DFT results

| compound | symmetry | theory | formation energy [eV/atom] | observed |
|---|---|---|---|---|
| K<sub>2</sub>RhBr<sub>2</sub>Cl<sub>4</sub> | #139 | r²SCAN+rVV10 | -1.37 | - |
| TcSe3O4 | Pm | r²SCAN+rVV10 | -0.78 | - |
| Na<sub>2</sub>Ag<sub>2</sub>Br<sub>5</sub> | #46 | r²SCAN+rVV10 | -0.94 | - |
| NaCeIn<sub>2</sub>Cl<sub>6</sub> | #12 | r²SCAN+U | -1.86 | - |
| BaYAuTeSe<sub>2</sub> | #63 | r²SCAN+rVV10 | -1.62 | - |
| Sr<sub>6</sub>CaH<sub>12</sub> | #148 | r²SCAN | -0.57 | - |
| Pd4CuBi | C2/m | r²SCAN | -0.15 | - |
| Cs8At3Cl4 | C2/m | r²SCAN+rVV10 | -1.80 | - |
| half-Heusler LuNiSb | - | r²SCAN | -0.96 | - |
| potassium lead hexanitrocuprate(II) (K<sub>2</sub>PbCu(NO<sub>2</sub>)<sub>6</sub>) | #69 | r²SCAN | -0.64 | - |
| Ba<sub>3</sub>ZnFe<sub>2</sub>O<sub>9</sub> | #164 | r²SCAN+U | -2.05 | - |
| Tl3IrCl6 | P2_1/c, monoclinic | r²SCAN+rVV10 | -1.03 | - |
| Hf<sub>2</sub>RuAl<sub>3</sub> | #194 | r²SCAN | -0.65 | - |
| CaScAu<sub>2</sub>Ga<sub>2</sub> | #164 | r²SCAN | -0.81 | - |
| double perovskite La<sub>2</sub>CuIrO<sub>6</sub> | #2 | r²SCAN+U | -2.38 | - |
| Li<sub>3</sub>RuH<sub>7</sub> | #136 | r²SCAN | -0.39 | - |
| Mg<sub>5</sub>Au<sub>2</sub>Ga | #55 | r²SCAN | -0.39 | - |
| Rh<sub>7</sub>Pt<sub>5</sub> | #12 | r²SCAN | -0.02 | - |
| FeInGaO<sub>4</sub> | #74 | r²SCAN+U | -1.87 | - |
| C16H16S8 | P21/c | r²SCAN+rVV10 | 0.20 | - |
| CaIn<sub>2</sub>P<sub>2</sub> | #166 | r²SCAN+rVV10 | -0.77 | - |
| Ti<sub>2</sub>Sn | #62 | r²SCAN | -0.38 | - |
| CuInTe2 | Pmn21 | r²SCAN+rVV10 | -0.28 | CuInTe2 (I-42d): formation enthalpy = -107.1 kJ/mol |
| Pt<sub>8</sub>Zn | #139 | r²SCAN | -0.18 | - |